Q: What does RPBE give for Mg replacing Co at the coincident-site interface formed by Si-terminated CoSi₂(111) and Ta-terminated WC-type TaN(0001) (one solute atom per 0.86 nm², with TaN strained -2.2% and -2.2% to fit a 7:12 surface-cell match at 10.9° rotation) (remark: the same calculation in r2SCAN missed its lab check; an idealized interface, with no sites tried inside the TaN; the conductor would break within itself first)?
A: The Rice-Wang change in the work of separation per solute atom (negative if embrittling) (solute on the TaN fracture surface) is -0.85 eV.

Task: estimate the r2SCAN result for Ge on Ga's site next to interstitial F in wurtzite GaN (space group P63mc) (charge 0, Cs symmetry, local vibrational mode: the 5th highest of 8 found about its light atoms, mostly of atoms other than the defect's F, in a phonon gap) (remark: further local modes may be missing).
Answer: share of the mode's kinetic energy (on an N 2.30 Å from the defect's F) 0.03

Q: What does optB88-vdW//rev-vdW-DF2 give for the step from cyclo[C(CH₂)CCCHCH(O)]* and O* (initial state) to cyclo[C(CH)CCCHCH(O)]* and OH* (final state) on the Ir(100) facet (remark: the same calculation in rev-vdW-DF2 missed its lab check)?
A: The activation barrier from the separately adsorbed reactants is 1.30 eV.

Task: estimate the HSE06 on r2SCAN geometries result for an O atom (bonded to 2 In, 1 Ga and 1 Zn; to 2 In and 1 Ga without the defect; 3.53 Å from the defect) at interstitial H (charge -1; as a hydroxyl; nearest metals In at 2.7 Å, In at 2.9 Å, Ga at 3.1 Å, Ga at 3.2 Å and In at 3.2 Å) in amorphous In-Ga-Zn oxide (In:Ga:Zn = 1:2:1) (remark: such values missed their lab check; a learned potential made the glass; metals trap two of the electrons, and in HSE06 such forms are almost never as stable as charge +1; includes a lasting rearrangement of the glass).
Answer: quadrupole coupling C_Q of ¹⁷O -3.89 MHz

Q: What does harmonic transition-state theory on rev-vdW-DF2 give for the reaction H2* → 2 H* on Si-terminated tetragonal MoSi2(112) precovered with 8.1 Cl per nm² (1.24 nm² cell) (remark: this method missed its lab check on clean surfaces' barriers; the surface itself rearranges; the layer rearranges into a lower form than its reference; the layer has a lower arrangement that the search missed; counts from the reactant's rearranged layer; may include a further rebuilding of the surface; DFT didn't follow the whole path)?
A: The log10 of the forward rate constant in s⁻¹ (200 °C) is 1.2, the log10 of the forward rate constant in s⁻¹ (300 °C) is 2.8 and the log10 of the forward rate constant in s⁻¹ (400 °C) is 3.9.

Task: estimate the r2SCAN result for a Zn atom (bonded to 4 O; 3.02 Å from the defect) at interstitial H (charge -1; as H on metal; nearest metals Zn at 1.7 Å, Zn at 1.8 Å, In at 2.9 Å, Zn at 3.0 Å and Zn at 3.2 Å) in In-Zn-O in the amorphous phase (In:Zn at. ratio 1:2) (remark: not checked against measurements; a learned potential made the glass; usually not the lowest form at this charge; without the cell's charged background, about 0.2 eV higher per unit of positive charge; with the core hole its sign may differ).
Answer: initial-state Zn 1s binding-energy shift (relative to its element's mean in the defect-free film) 0.20 eV and initial-state Zn 1s binding-energy shift (relative to the same atom without the defect) -0.01 eV

Q: What does r2SCAN+rVV10 give for a surface P atom (bonded to 3 In, and to Si of the adsorbate; 0.4 Å below the adsorbate-free surface's top heavy atom) beside reacted SiCl4 (split into Cl3Si (on P) and Cl (on In)) on bare InP (110) substrate (coverage = 0.68/nm2) (remark: other products may be lower)?
A: The shortest bond length P-In is 2.57 Å, the longest bond length P-In is 2.68 Å and the bond length P-Si (to the adsorbate) is 2.20 Å.

Q: What does harmonic transition-state theory on rev-vdW-DF2 give for the reaction Mo((CH3)3CN)2(N(CH3)2)2* + O* → Mo(CH3C(CH2)(CH3)N)((CH3)3CN)(N(CH3)2)2* + OH* on Mo(321) precovered with 7.8 O per nm² (1.67 nm² cell) (remark: this method missed its lab check on clean surfaces' barriers; the layer rearranges into a higher form than its reference, and a lower one may exist; it may split as it lands; may be too fast, as any rise to the separated fragments isn't counted)?
A: The log10 of the forward rate constant in s⁻¹ (200 °C, per site at unit coverages) is -1.6, the log10 of the forward rate constant in s⁻¹ (300 °C, per site at unit coverages) is 0.8 and the log10 of the forward rate constant in s⁻¹ (400 °C, per site at unit coverages) is 2.5.